DFT results

Within r2SCAN+U, WTaMg₂O₆ (space group R3) is found to have a net magnetic moment μ of 0.0 μB per atom. Within r2SCAN meta-GGA, Co₃Ge (space group Cmcm) is found to have a V/N of 11 Å³ per atom. Fe4Pt (space group I4/m) was studied in r2SCAN meta-GGA, where its ε″ (interband, 3 eV) equals 13 and its ε″ (interband, 5 eV) equals 6.2. Sn₆NiBa₂ (space group P3̄m1) was studied in r2SCAN meta-GGA, where its lightness in the CIE L*a*b* color space equals 78, its a* value equals 2, its CIELAB b* (+ yellow, − blue) equals -1 and its C* (CIELAB color) equals 3. Pd4Pt4Sb (space group I4/mmm) was studied in r2SCAN meta-GGA, where its volume-normalized absorption cross section of a small nanosphere in water (400–700 nm) equals 15 μm²/μm³ and its volume-normalized absorption cross section of a small nanosphere in water (700–1350 nm) equals 3.3 μm²/μm³. Within r2SCAN meta-GGA, Sc3Ni20B6 (space group Fm-3m) is found to have a heat of formation of -0.4 eV atom⁻¹. Within r2SCAN+rVV10, Cu₂Ca₃ (space group Cmc2₁) is found to have a g(E_F) of 0.64 per eV per atom. Within r2SCAN meta-GGA, Y₄SnC₂Bi (space group P6̄m2) is found to have a ρ × λ (worst axis) of 250 ×10⁻¹⁶ Ω m².